DFT results

r2SCAN meta-GGA predicts that an In atom (bonded to 5 O; 2.57 Å from the defect) at an O vacancy (charge +2; the missing O was bonded to 2 In and 1 Ga; nearest metals In at 2.5 Å, In at 2.6 Å, Ga at 2.6 Å, Ga at 3.2 Å and Zn at 3.2 Å) in amorphous phase of InGaZnO4 (3 K/ps quench) (remark: not checked against measurements; a learned potential made the glass; without the cell's charged background, about 0.2 eV higher per unit of positive charge; with the core hole its sign may differ) has an initial-state contribution to the In 1s binding energy shift from the average over In atoms in the defect-free film of 0.29 eV and an initial-state indium 1s core-electron binding energy minus that of the same atom without the defect of 0.30 eV.